r2SCAN run on Fe3CrSi4 in Im-3m finished: density = 6.57 g/cm³, energy above competing phases = 99 meV/atom, cohesive energy = 4.69 eV/atom, states at Fermi level = 0.44 per eV per atom
r²SCAN+U run on 9R-barium manganite (01-12) finished: surface energy = 1.08 J/m²
r2SCAN run on ZnSi2S in R3m, temperature: 300, grain: 20 finished: lattice thermal conductivity in its best direction at 300 K by the Boltzmann equation in r2SCAN = 21.08 W/(m K), mean lattice thermal conductivity with one isotope of each element at 300 K by the Boltzmann equation in r2SCAN = 20.73 W/(m K), share of the heat-carrying phonons' scattering that is by four-phonon collisions at 300 K by the Boltzmann equation in r2SCAN = 8.2 %, free path beyond which half of the heat is carried at 300 K by the Boltzmann equation in r2SCAN = 91.7 nm, lattice thermal conductivity along a at 300 K by the Boltzmann equation in r2SCAN = 21.08 W/(m K), lattice thermal conductivity along b at 300 K by the Boltzmann equation in r2SCAN = 21.08 W/(m K)
r2SCAN run on RhMg2As in P63/mmc finished: bulk modulus = 95 GPa
r2SCAN run on KCaWReO8 in P2/c finished: bulk modulus = 50 GPa
r2SCAN run on Al2Co2Si (0001) in P-3m1, non-spin-polarized finished: surface energy = 1.99 J/m²
r2SCAN run on Bi2Pb2O7 in Ima2 finished: net moment = 0.00 μB per atom
r²SCAN+rVV10 run on ZnBe2Se3 in P3m1 finished: density = 4.71 g/cm³, energy above competing phases = 37 meV/atom, cohesive energy = 3.79 eV/atom